First-principles data

Within transition-state theory on optB88-vdW//r²SCAN+rVV10 (no better than guessing on published processes), the initial uptake of (cyclopentadienyl)tris(dimethylamido)hafnium after the inhibitor 1,3-dimethylimidazol-2-ylidene (100 Pa; a layer with a one-molecule gap in each cell wherever it stays) on bare ruthenium(0001) versus amorphous HfO2, OH coverage 6.7 nm⁻² (precursor pressure of 10 Pa) (remark: r2SCAN+rVV10 missed its lab check on sticking probabilities; first steps on ideal surfaces, not a film's selectivity; one patch of a glass that a learned potential made; this approach missed its lab check on selectivity; uptake on Ru(0001) is rough) is found to have a log10 of the uptake rate on Ru(0001) over that on HfO2 (150 °C) of -13.3, a log10 of the uptake rate on Ru(0001) over that on HfO2 (250 °C) of -12.8 and a log10 of the uptake rate on Ru(0001) over that on HfO2 (350 °C) of -12.5.